Simulation summary

The (010) surface of SrTlO2Br (P21/m) (8.7 Å film) was studied in LAK, where its EA equals 3.3 eV.
Within HSEsol, the BeCl$_{3}$Tl (001) surface (C2/m) (10.5 Å thin film) is found to have an EA of 2.5 eV.
Within PET-OMat-S (machine-learned potential), Al$_{5}$CoCu$_{3}$Ni (P4mm) is found to have a K$_{0}$ of 134 GPa.
C$_{4}$MoTi$_{3}$ (I4/mmm) was studied in PET-OMat-S (machine-learned potential), where its elastic modulus C$_{44}$ equals 161.9 GPa, its polycrystalline Poisson's ratio ν (Hill average) equals 0.225, its v$_{L}$ (polycrystal) equals 9.463 km s⁻¹, its v$_{t}$ (polycrystal) equals 5.641 km s⁻¹ and its θ$_{D}$^el equals 857.8 K.